Computed values

Formula; System; Method; Remark; Common logarithm of the net per-site reaction rate in s⁻¹ at 150 °C, competition from other reactions ignored; Common logarithm of the net per-site reaction rate in s⁻¹ at 250 °C, competition from other reactions ignored; Common logarithm of the net per-site reaction rate in s⁻¹ at 350 °C, competition from other reactions ignored; Common logarithm of the net per-site reaction rate in s⁻¹ at 450 °C, competition from other reactions ignored
clean TiN(100) surface; "reaction AcOH → OAc* + H* (by O-H scission, with the H going to the surface's N; AcOH = acetic acid), 10 Pa gas pressure, 1.16 nm² cell"; transition-state theory on rev-vdW-DF2//r2SCAN+rVV10; "this method missed its lab check on sticking probabilities; its electronic state is in doubt; the product can fall back, so it assumes a further step that takes 1 s; the saddle may be that of another motion"; 4.4; 1.4; -0.9; -2.6